Calculated properties

Tersoff (force field) gives GeSi₅ (I4̄m2) (P = 1 GPa) (remark: without LO-TO splitting) a top zone-centre optical mode of 533 cm⁻¹.